First-principles data

- trigonal S2TeZn3 [P3m1, #156]: PET-MAD-S 1.6 (machine-learned potential) second-order elastic constant C44 27.25 GPa, Poisson's ratio ν_H in the Hill approximation 0.288, isotropic aggregate V_P 4.670 km s⁻¹, S-wave velocity of the polycrystalline material 2.549 km s⁻¹, elastic Debye temperature θ_D 300.1 K
- hexagonal FrS2Sc [P6_3/mmc, #194]: PET-MAD-S 1.6 (machine-learned potential) second-order elastic constant C44 18.08 GPa, Poisson's ratio ν_H in the Hill approximation 0.295, isotropic aggregate V_P 4.109 km s⁻¹, S-wave velocity of the polycrystalline material 2.215 km s⁻¹, elastic Debye temperature θ_D 246.1 K
- Ti2Sn3C5 [R3m]: PET-OMAD-S (machine-learned potential) second-order elastic constant C44 65.15 GPa, Poisson's ratio ν_H in the Hill approximation 0.300, isotropic aggregate V_P 6.250 km s⁻¹, S-wave velocity of the polycrystalline material 3.343 km s⁻¹, elastic Debye temperature θ_D 455.2 K
- tetragonal AlAsCa [I4/mmm, #139]: PET-OMAD-S (machine-learned potential) (remark: doubtful: the cell is unstable against strain in DFT) second-order elastic constant C44 34.26 GPa, Poisson's ratio ν_H in the Hill approximation 0.237, isotropic aggregate V_P 5.184 km s⁻¹, S-wave velocity of the polycrystalline material 3.042 km s⁻¹, elastic Debye temperature θ_D 365.1 K
- cubic FeMnNbSn [F-43m, #216]: HISS second-order elastic constant C44 165.7 GPa, Poisson's ratio ν_H in the Hill approximation 0.224, isotropic aggregate V_P 6.798 km s⁻¹, S-wave velocity of the polycrystalline material 4.052 km s⁻¹, elastic Debye temperature θ_D 555.6 K
- tetragonal FeSbZn [P4/nmm, #129]: PET-OMat-S (machine-learned potential) second-order elastic constant C44 46.46 GPa, Poisson's ratio ν_H in the Hill approximation 0.264, isotropic aggregate V_P 4.660 km s⁻¹, S-wave velocity of the polycrystalline material 2.637 km s⁻¹, elastic Debye temperature θ_D 341.8 K
- hexagonal Hf4InN2Pt [P-6m2, #187]: PET-OMat-S (machine-learned potential) second-order elastic constant C44 87.84 GPa, Poisson's ratio ν_H in the Hill approximation 0.292, isotropic aggregate V_P 4.402 km s⁻¹, S-wave velocity of the polycrystalline material 2.384 km s⁻¹, elastic Debye temperature θ_D 313.4 K
- CsCl-type InLa [Pm-3m, #221]: DFT (r2SCAN) second-order elastic constant C44 40.02 GPa, Poisson's ratio ν_H in the Hill approximation 0.309
- rhombohedral CoF6Ga [R-3, #148]: MACE-MPA-0 (machine-learned potential) second-order elastic constant C44 54.00 GPa, Poisson's ratio ν_H in the Hill approximation 0.128, isotropic aggregate V_P 5.123 km s⁻¹, S-wave velocity of the polycrystalline material 3.346 km s⁻¹, elastic Debye temperature θ_D 460.3 K
- HfZrSiP [R3m]: PET-OMat-S (machine-learned potential) second-order elastic constant C44 92.08 GPa, Poisson's ratio ν_H in the Hill approximation 0.283, isotropic aggregate V_P 5.368 km s⁻¹, S-wave velocity of the polycrystalline material 2.953 km s⁻¹, elastic Debye temperature θ_D 367.0 K
- CsNa2ScCl6 [R3]: PET-OMAD-S (machine-learned potential) second-order elastic constant C44 7.82 GPa, Poisson's ratio ν_H in the Hill approximation 0.291, isotropic aggregate V_P 3.185 km s⁻¹, S-wave velocity of the polycrystalline material 1.728 km s⁻¹, elastic Debye temperature θ_D 189.2 K
- tetragonal RhTi3Zn2 [P4mm, #99]: PET-OMat-S (machine-learned potential) second-order elastic constant C44 87.91 GPa, Poisson's ratio ν_H in the Hill approximation 0.338